First-principles data

Crystal	Symmetry	Case	Functional	Result
W2Ru6Si3Ge	I4mm	-	PET-OMat-S (machine-learned potential)	polycrystalline shear wave velocity 3.160 km/s; Debye temperature Θ_D from the average sound velocity 440.8 K
tetragonal Ca1 Pt4 Si2	P4_2/mnm	neutral vacancy on the Pt sublattice, supercell of 28 atoms	DFT (r2SCAN)	density of states within about 0.4 eV of the Fermi energy 0.379 states/eV per atom